Calculated properties

r2SCAN + Landauer transport predicts that N at the asymmetric 52.2° grain boundary (3 -4 0)/(2 -11 10) (Σ75) in CsCl-type NiAl (lowest arrangement found, 3.25 solute atoms per nm²) (remark: this method missed its lab check on pure metals' clean boundaries; includes any change in the boundary's own structure; may depend on the cell's size; may not be converged) has a RA_doped − RA_clean of 0.281 fΩ m².

PBE0-D3(BJ)//ωB97X-D3(BJ) gives the gas-phase reaction HF + Si(O)(OSiH3)2 → SiF(OH)(OSiH3)2 (second reactant: a molecular model of a silanone, which is an Si=O; surface modeled: silica) (remark: not checked against measurements) a H(products) − H(reactants) at 298 K of -337.3 kJ/mol.

DFT-PBEsol predicts that a supported Rh_6 cluster on bare TiN(111), Ti-terminated (most favorable adsorption geometry found, cluster unreacted with the surface) (remark: the same calculation in r2SCAN+rVV10 missed its lab check; includes a change of the slab's own moment; a larger cell may hold a lower, longer shape; the slab's magnetism may be an artefact) has an energy per atom to break the cluster up completely into isolated adatoms on the surface of 0.14 eV and an energy cost of splitting off one atom as an isolated adatom of 0.30 eV.

HISS predicts that N occupying the oxygen site in underdense a-InGaZnO4 (ρ = 4.75 g cm⁻³) (O site originally coordinated by three In atoms at 2.11, 2.14 and 2.26 Å) (remark: a learned potential made the glass; not checked against measurements, and a related check on crystals missed; one site in one model) has an O vacancy filling energy relative to ½N2 (q = 0 empty, q = -1 filled, EF at the CBM, negative if exothermic) of 0.74 eV and an O vacancy filling energy relative to ½N2 (q = +2 empty, q = -1 filled, EF at the CBM, negative if exothermic) of -0.99 eV.

DFT-r2SCAN predicts that an In atom (with a share of the trapped electrons; neighbours O at 2.19, 2.19, 2.19 and 2.37 Å; nearest metal In at 2.86 Å; 2.92 Å from the defect) at an O vacancy holding one H (charge -1; as H on metal; the missing O was bonded to 1 In and 2 Zn; nearest metals Zn at 1.9 Å, Zn at 2.3 Å, Zn at 2.9 Å, In at 2.9 Å and Zn at 3.3 Å) in amorphous In-Ga-Zn oxide (In:Ga:Zn = 1:1:2) (remark: such values missed their lab check, which had only other elements; a learned potential made the glass; it may ionize in a larger cell; metals trap two of the electrons, and in HSE06 such forms are almost never as stable as charge +1; includes a lasting rearrangement of the glass) has a ¹¹⁵In C_Q of 320 MHz and an electric field gradient asymmetry parameter of 0.34.

RPBE//r2SCAN+rVV10 gives the removal of one surface atom as RuBr3(g) on Br-adsorbed Ru(0001) (θ = 5.3 Br/nm², initially adsorbate-free surface) (0.76 nm² surface cell) (remark: not checked against measurements; an upper bound) a minimum removal energy over the sites sampled, any ligands coming from the surface of 7.49 eV.

HSE06-D3//r2SCAN+rVV10 gives SiH2(NMe2)2 adsorbed on hydroxylated monoclinic ZrO2(-111), with 4.5 bridging OH per nm² (intact molecule, surface coverage 0.75 nm^-2) (remark: not checked against measurements; a bond of the surface opens) an E_ads (negative for stable adsorption) of -2.20 eV.

r2SCAN with semicore states predicts that an O atom (bonded to 1 In and 3 Zn at 1.96 to 2.24 Å) in amorphous In-Ga-Zn-O (In:Ga:Zn = 1:1:4) (melt-quench model no. 3, without defects) (remark: such values missed their lab check; a learned potential made the glass) has a ¹⁷O C_Q of -2.15 MHz.